Computed values

crystal	space group	case	functional	remark	result
GaScIn$_2$O$_6$	R3, no. 146	-	r2SCAN meta-GGA	-	V/N 12 Å^3/atom
ordered AlAs$_{0.5}$P$_{0.5}$	P4/mmm, no. 123	-	DFT (PBE)	doubtful	average DOS within approximately ±0.4 eV of the Fermi level 0.351 states/eV per atom
In2GaAlSb4	Cm	(010) surface, 6.8 Å film	DFT (PBE)	-	average nearest-neighbor distance ⟨d$_{NN}$⟩ 2.740 angstrom; slab thickness between the outermost nuclei 5.205 angstrom; shortest interatomic contact 2.673 angstrom
Nb$_2$LiKO$_6$	R3, no. 146	-	r²SCAN+rVV10	doubtful: it includes the strain energy of another functional's geometry	heat of formation -2.8 eV atom⁻¹
Zn$_3$Mg$_2$S$_3$Se$_2$ (11-20) surface	R3m, no. 160	3.9 Å film	PW91	-	theoretical E$_{gap}$ 3.3 eV
TiAlAs	Fdd2	-	PET-OMat-S (machine-learned potential)	-	G$_{VRH}$ 72.84 GPa; E$_{Hill}$ 178.6 GPa; Poisson's ratio (Hill) 0.226; longitudinal sound speed in the polycrystalline material 6.302 km s⁻¹; speed of sound (shear waves, polycrystal) 3.749 km s⁻¹; Debye temperature Θ$_D$ from the average sound velocity 490.4 K
Hf2Nb3CN4	Immm	-	SevenNet-0 (machine-learned potential)	-	heat of formation -1.2 eV atom⁻¹
AgAlCl4	C2/m	sheet, 1 layer	DFT-LDA	-	theoretical minimum vertical band gap 3.235 eV
ordered Ga$_{1.5}$Al$_{0.5}$O$_3$	Cm, no. 8	neutral Ga-on-Al antisite ($\mathrm{Ga_{Al}}$), 40-atom cell	DFT (PBEsol)	-	mean outward NN displacement Δr around the defect 0.059 angstrom; maximum host-atom displacement 0.078 angstrom
RhB	P63/mmc	-	r2SCAN meta-GGA	-	average DOS within approximately ±0.2 eV of the Fermi level 0.120 states/eV per atom
Zn5S3SeTe	Imm2	(010) surface, 3.9 Å film	HSEsol	-	theoretical E$_{gap}$ 2.8 eV
WTiGe$_2$Si$_2$	C2, no. 5	-	DFT (PBE)	-	average DOS within approximately ±0.4 eV of the Fermi level 0.365 states/eV per atom
ordered In$_{0.75}$Ga$_{0.25}$Te	Pm, no. 6	two-dimensional crystal, 1 layer	PBE+D3(BJ)	doubtful	conduction band minimum below the vacuum level 4.0 eV
ordered NiGe$_{0.5}$Si$_{0.5}$	Pmn2$_1$, no. 31	-	PET-OMat-S (machine-learned potential)	-	V/N 13 Å^3/atom
ordered Ga$_{0.5}$Al$_{0.5}$Sb (11-20) surface	R3m, no. 160	8.8 Å film	DFT-LDA	-	ionization potential 4.9 eV
AlYN$_2$	R-3m, no. 166	-	revTPSS	-	theoretical minimum vertical band gap 2.084 eV